Simulation summary

BaCa₂MgSnSiO₈ (No. 143)
functional: LDA
remark: doubtful: it includes the strain energy of another functional's geometry
excess enthalpy over a mechanical mixture of P-3 BaCa₂MgSi₂O₈ and P-3 BaCa₂MgSn₂O₈: 30.04 meV/atom